Calculated properties

According to r2SCAN, Ag$_{4}$Ca$_{5}$ in C2/m, monoclinic has a L* of 87, an a* coordinate in CIELAB color space of -1, a b* coordinate in CIELAB colour space of 4 and a chroma in the CIE L*a*b* colour space of 4.